* bare amorphous HfO2, etch step *OH + *OH → *O + H2O(g) (H2O forming from OH and a neighbouring OH; once the site has reacted with 2 HBr), 1.19 nm² cell: ωB97M-V//r2SCAN+rVV10 (remark: not checked against measurements; one patch of a glass that a learned potential made; the initial surface may have a lower form) energy of reaction with the products at infinite separation 1.78 eV, energy of reaction to the adsorbed products, desorption energy not included 0.63 eV
* bixbyite In2O3, Si_In defect, S6-symmetric In site, charge +1, no free-carrier scattering, 1e20 defects/cm³: r2SCAN + T-matrix and Boltzmann transport (remark: this method missed its lab check on dopants that give free carriers) κL (300 K, defect mass perturbation only) 12.9 W/(m K)
* Si in Fd-3m, interstitial N at the perfect 60° dislocation, Burgers vector 1/2⟨110⟩, line along ⟨110⟩, glide plane (111), core structure: glide set, with a 5/7 ring and its core atoms paired along the line, one defect per 15.4 Å of line: dielectric-dependent r2SCAN hybrid on r2SCAN geometries (remark: the same calculation in r2SCAN missed its lab check) defect–dislocation binding energy for q = 0, positive for attraction 1.99 eV
* wurtzite-structure GaN containing 8.33 at.% calcium and 8.33 at.% germanium relative to total cations, stress-free, one quasi-random Ga40Ca4Ge4N48 cell, lowest unconstrained path found for polarization reversal in 48 formula units: r2SCAN+rVV10 volume per cation at the transition state 23.99 Å^3, c/a at the transition state 1.645, calculated E_gap (at the transition state) 1.78 eV
* gas-phase reaction PH2(CF3) → PH2 + CF3: a collision-limit estimate on ωB97M-V//PBE0-D3(BJ) (remark: not checked against measurements) maximum possible log10 k∞ at 200 °C, k∞ in s⁻¹ -15.9, maximum possible log10 k∞ at 300 °C, k∞ in s⁻¹ -9.9, maximum possible log10 k∞ at 400 °C, k∞ in s⁻¹ -5.8
* TiN(111) with a mixed O/OH termination (O:OH = 2:1) filling all sites of the next N layer, N atom (in a molecule with no bond to the surface; bonded to H and 3 C; donating an H bond to O) of intact adsorbed NMe3, coverage 1.08 per nm²: r2SCAN ΔSCF on r2SCAN+rVV10 geometries (remark: its lab check passed, but had no case like this; an idealized termination; the hole is probably overscreened in this small cell; a charge-transfer final state, so the main line may lie higher) EB(N 1s) (EF = 0, calibrated to one experimental line) 402.74 eV, ΔEB(N 1s) relative to the substrate line 5.53 eV, final-state contribution to the N 1s core-level shift relative to the substrate peak 2.51 eV
* CuCl2 (001) surface, reaction Cu* + 2 Cl* + NH3(g) → Cu vacancy + CuCl2(NH3)(g) at a top Cu atom (originally bonded to 4 Cl), 1.67 nm² cell: rev-vdW-DF2//r2SCAN+rVV10 (remark: not checked against measurements; a lower magnetic state may exist; its electronic state is in doubt) overall reaction energy per removed atom 1.73 eV
* LaF3 (0001) surface, ligand transfer F* + SiCl4 → Cl* + SiFCl3, which hands Cl to a top La atom (originally bonded to 9 F; already with 1 Cl in place of as many F), 1.33 nm² cell: rev-vdW-DF2//r2SCAN+rVV10 (remark: not checked against measurements) ΔE_ads before reaction (negative if bound) -0.51 eV
* addition reaction MoOF4 + HCl → Mo(OH)ClF4 in the gas phase: ωB97X-D3(BJ) q_Hirshfeld(Mo) in the product 1.05 e
* the reaction SiH2Br2* → SiHBr2* + H* on Mo(321): harmonic transition-state theory on r2SCAN+rVV10//rev-vdW-DF2 (remark: the same calculation in rev-vdW-DF2 missed its lab check on barriers; the path may rise further; it probably has a faster way to split; only an estimate, as no saddle converged; a reactant or product has no intact minimum) log₁₀ of the forward rate constant kf (s⁻¹) at 200 °C 9.8, log₁₀ of the forward rate constant kf (s⁻¹) at 300 °C 10.3, log₁₀ of the forward rate constant kf (s⁻¹) at 400 °C 10.6, log10 of the fraction of gas-phase collisions with the surface that lead to reaction at 300 °C 0.0
* cleavage of hydrogen from surface-bound CH3CH(CH3)OH, with CH3CH(CH3)O and H both staying adsorbed, on C54-TiSi2(111) terminated by silicon: harmonic transition-state theory on rev-vdW-DF2 (remark: this method missed its lab check on barriers) log₁₀ of the forward rate constant kf (s⁻¹) at 200 °C 9.6, log₁₀ of the forward rate constant kf (s⁻¹) at 300 °C 10.1, log₁₀ of the forward rate constant kf (s⁻¹) at 400 °C 10.4, log10 of the site-normalized backward rate constant in s⁻¹ at unit coverages, 300 °C 2.5, log10 of the fraction of gas-phase collisions with the surface that lead to reaction at 300 °C -1.7
* the reaction CHC* → C2* + H* on Al-terminated Al3Ti(110): optB88-vdW//rev-vdW-DF2 (remark: the same calculation in rev-vdW-DF2 missed its lab check) barrier height from the adsorbed reactant to the transition state 1.10 eV
* gas-phase oxidative-addition reaction [Rh(acac)(CO)] + CH4 → [RhH(acac)(CH3)(CO)], acac: acetylacetonate: ωB97X-D3(BJ) atomic charge of Rh in the first reactant from Hirshfeld population analysis 0.26 e, r(C-H) for the reacting bond of reactant 2 1.10 angstrom, Mayer bond index for the C-H bond that reacts in the second reactant 1.00, net atomic charge of C in the second reactant from Hirshfeld analysis -0.17 e
* F on O's site in amorphous In-Ga oxide (In:Ga = 3:1), at an O site originally bonded to In at 2.06 Å, In at 2.07 Å, In at 2.10 Å, Fermi level at the conduction band minimum, against ½F2 and ½O2: HSE06 (remark: a learned potential made the glass; not checked against measurements; one site in one model) charged-state formation energy (q = +1) -1.52 eV
* bare W(110), reaction [CH2O]* + Mo(NtBu)2(NMe2)2 → NMe2* + [CH2O]Mo(NtBu)2(NMe2)* (Mo(NtBu)2(NMe2)2 = bis(tert-butylimido)bis(dimethylamido)molybdenum) at a full inhibitor layer of trimethoxy(propyl)silane (bound by Si(nPr)(OMe)3 → SiC5H13O2* + CH2O* + ½ H2; 2.0 per nm²), less one molecule per cell,, 1.48 nm² cell, gas at 10 Pa: transition-state theory on rev-vdW-DF2//r2SCAN+rVV10 (remark: not checked against measurements; an unconfirmed saddle; the reference layer relaxed to a lower form; with estimated vibrations) lg(k/s⁻¹) for the reaction starting from the adsorbed state, 250 °C 2.3
* low-density amorphous InGaZnO4 (4.75 g/cm³), O atom (bonded to 1 In, 1 Ga and 1 Zn; 2.60 Å from the defect) at an O vacancy holding two H (charge 0; as two H on metals; the missing O was bonded to 2 In and 1 Ga; nearest metals Ga at 1.7 Å, In at 2.0 Å, In at 2.4 Å, Ga at 3.3 Å and Zn at 3.8 Å): r2SCAN (remark: not checked against measurements; a learned potential made the glass; with the core hole its sign may differ) O 1s binding energy shift without final-state effects, relative to the O average in the defect-free film -0.54 eV, defect-induced initial-state shift in the O 1s binding energy of the same atom -0.27 eV